Calculations on MoF6 adsorbed on a free monolayer of WS2 (coverage 0.72 per nm², intact) with r2SCAN+rVV10 (remark: the gap nearly closes, so it's sensitive to the cell and method) yield a minimum nonbonded F(ads)···S(surf) distance of 3.23 Å and a largest-magnitude change in Mo-F bond length on adsorption (signed) of 0.009 Å.